Calculated properties

formula & system & method & remark & Cl 2p3/2 core-level binding energy (CLBE, Fermi-level reference, aligned to one measured peak) [eV] \\
\hline
bare RuAl(110) & Cl atom (bonded to Si, and to Ru of the surface; one of 2 alike) of intact adsorbed SiCl4, coverage 1.00 per nm² & PBEsol ΔSCF on r2SCAN+rVV10 geometries & its lab check passed, but had no case like this; at best metastable, as a reacted form is lower & 200.60 \\
H_fcc/Ru(0001) at θ_H = 1 & Cl atom (bonded to 3 Ru of the surface) of reacted Cl2 (split into 2 × Cl (on Ru)), 0.99 nm⁻² coverage & r2SCAN ΔSCF on r2SCAN+rVV10 geometries & other products may be lower & 198.59 \\